Computed values

CHCHCH* dissociation to C2H2* and CH* on the mixed Ni/Si termination of NiSi(010) (b < a < c setting) by harmonic transition-state theory on RPBE//rev-vdW-DF2 (remark: the barrier may be too low, as DFT didn't follow the whole path) → 200 °C forward rate constant, log10(k/s⁻¹) 3.2, 300 °C forward rate constant, log10(k/s⁻¹) 4.9, 400 °C forward rate constant, log10(k/s⁻¹) 6.1, 300 °C reverse rate constant per site at unit coverages, log10(k/s⁻¹) 3.2
extra Mn atom in fluorosilicate glass (SiOF) with 7% F, Fermi level at the middle of the band gap by r²SCAN (remark: not checked against measurements; the glass is a bond-switching model; no lower charge was tried) → thermodynamically stable charge state 1 e
polar orthorhombic (Pca21) Hf0.5Zr0.5O2, (101) film at -1% biaxial strain, one quasi-random Hf16Zr16O64 cell, uniform polarization reversal with the polar and spacer layers swapping roles by r2SCAN+rVV10 (remark: not checked against measurements) → energy barrier for polarization reversal 62.7 meV per formula unit, spontaneous polarization P_s (half the switched charge along c) 56.1 μC cm⁻², spontaneous polarization along the film normal 40.8 μC cm⁻²
elementary step Rh(hfac)* + H* → Rh* + Hhfac* on the Rh(100) surface, Hhfac: hexafluoroacetylacetone (enol), hfac: hexafluoroacetylacetonate by optB88-vdW//rev-vdW-DF2 (remark: the same calculation in rev-vdW-DF2 missed its lab check; a bond is so stretched that an adsorbate may be little more than its pieces) → E_a relative to separately adsorbed reactants 1.18 eV